## Ge–Si bond cleavage in GeH(SiH3)F-SiH3 (a cluster model of SiGe) by HF in aqueous solution, 3 additional explicit H₂O, etchant at 1 mol L⁻¹, associative reaction path
r2SCAN-D4/SMD//B3LYP-D4 results
remark: this method missed its lab check; in ωB97M-V/SMD it lies below a neighboring minimum, so is no barrier from that side
Gibbs energy of the first transition state relative to the separated reactants (Ge-F forms and 2 H transfers, 25 °C): 26.9 kJ/mol